Computed values

Task: estimate the rSCAN result for Fe1 Hf1 N1 O1 (R3m, No. 160).
Answer: DOS near E_F (about ±0.2 eV) 0.448 states/eV per atom, mean Fermi velocity ⟨v_F⟩ 1.704 10⁵ m/s, spin polarization near E_F -100 % and largest single-site spin moment (m_max) 3.034 μB

Q: What does DFT-r2SCAN give for Ba2 O6 Sn1 Ti1 (P4/mmm, No. 123) (ε_biax = +1.6% in the (001) plane)?
A: The strain perpendicular to the (001) plane is -1.041 %.